According to HSE06, L12 Au3Cu (-4.5% [111] uniaxial strain, lateral dimensions fixed) (remark: doubtful) has a DOS within ~0.2 eV of E_F of 0.233 states/eV per atom and a Fermi-surface average of v_F of 10.80 10⁵ m/s.
At the PBEsol level, KAlTe2 (potassium aluminum telluride) (No. 5) shows an average volume per atom of 41.3 Å3/atom.
According to PET-OMat-S+D3(BJ) (machine-learned potential), ZrPb2S5Se (No. 156) has a frequency of the lowest Γ-point optical mode (negative values denote imaginary frequencies) of 17.77 1/cm.
According to HSE12, zincblende magnesium selenide (No. 216) (ε_biax = +2.4% in the (001) plane) has a calculated min. direct gap of 3.778 eV. When unstrained MgSe (zinc blende, F-43m) is measured, the band gap is 4.05 eV (300 K).
At the r²SCAN+SOC level, YHfP2 (yttrium hafnium phosphide) (No. 166) shows a formation energy of -1.65 eV per atom.
According to SG4, Li2Ba2SbBi (No. 187) has a Debye temperature from elastic constants of 218.2 K.
According to SevenNet-0 (machine-learned potential), Cs2K2ZnP2 (cesium potassium zinc phosphide) (No. 166) has a formation energy of -0.38 eV per atom.
At the PBEsol level, BaCu2Ga intermetallic (No. 166) shows a bulk resistivity at room temperature of 23.6 μΩ cm.
At the r2SCAN level, dicopper tin trisulfide (No. 44) (ε_biax = -1% in the (001) plane) shows a d_max from S to its first coordination shell of 2.508 Å and an out-of-plane strain normal to (001) of 1.251 %.
According to PBEsol, Tl2HSeBr (P21/m) (-1.2% biaxial strain in the (001) plane) has an elastic strain energy of 0.578 meV atom⁻¹ and a mean in-plane stress (negative in compression) of -0.301 GPa.
According to LDA, ordered Ba0.5Sr0.5WO4 (No. 82) has a mixing energy relative to BaWO4 and SrWO4 in the I41/a structure of 9.111 meV atom⁻¹ and a maximum zone-centre phonon frequency ω_max of the modelled cell of 935.5 1/cm.
According to HSE06, chalcopyrite ZnGeSb2 has an average volume per atom of 28.6 Å3/atom.
At the HSE06+D3 level, ordered In0.5Al0.5S0.25Se0.75 (No. 8) shows a ρ_calc of 4.293 g/cc, an average distance from each atom to its closest neighbor of 2.433 Å, a unit-cell parameter a of 17.11 Å, a unit-cell parameter b of 3.799 Å, a unit cell dimension c of 6.635 Å and an angle β between the conventional lattice vectors a and c of 97.55 °.
According to MACE-MPA-0+D3(BJ) (machine-learned potential), Li4CuNBrCl (Imm2) has an average volume per atom of 15.6 Å3/atom.
At the r2SCAN level, ZnAl2SnN4 (zinc aluminum tin nitride) (No. 121) shows a hole effective mass (harmonic mean over directions) of 0.484 m_0.
At the HSE06 level, LN-type zinc metatitanate shows a calculated electronic band gap of 4.55 eV. Experiment gives ZnTiO3 (R-3) a band gap of 3.1 eV.
According to PBEsol, CuHg2BSe2S2 (No. 31) has a calculated electronic band gap of 0.20 eV.
At the HSEsol level, Ga6P3SbAs2 (No. 8) shows a CBM effective mass of 0.14 m_0.
According to vdW-DF-cx, BaLaNb2O6 (barium lanthanum niobium oxide) (No. 123) (remark: doubtful: it includes the strain energy of another functional's geometry) has a formation energy of -3.12 eV per atom.
According to r2SCAN, Al3P2Sb (No. 119) (uniaxially strained by -1% along [001]) has an average volume per atom of 23.1 Å3/atom.
According to PBEsol, Lu3ScS4F4 (I4mm) (remark: doubtful) has a relative permittivity ε_r (electronic contribution, averaged over directions) of 6.844 and a polarization-averaged long-wavelength refractive index of 2.616.
At the SevenNet-0 (machine-learned potential) level, ZnRhF6 (zinc rhodium fluoride) (No. 148) (ε_biax = +0.8% in the (0001) plane) shows a frequency of the lowest Γ-point optical mode (negative values denote imaginary frequencies) of 99.76 1/cm.
According to PBEsol, CaCdH2O2F2 (No. 6) (remark: doubtful) has a hole effective mass (harmonic mean over directions) of 2.305 m_0.
According to HSE06, Ba2ScAgO4 (barium scandium silver oxide) (No. 123) has a calculated min. direct gap of 3.364 eV.